Computed values

initially unpassivated, dimerized germanium (100) in the buckled p(2×2) structure, after taking up 4.7 HF per nm² by adsorption, 1.28 nm² supercell by r2SCAN+rVV10 (remark: a rebuilt layer, which a real surface needn't reach; from a provisional projection) -> mean ICOHP of the intact back bonds to Ge before the modification (surface Ge bonded to 1 H of the added atoms) -4.86 eV, mean ICOHP of the intact back bonds to Ge after the modification (surface Ge bonded to 1 H of the added atoms) -5.15 eV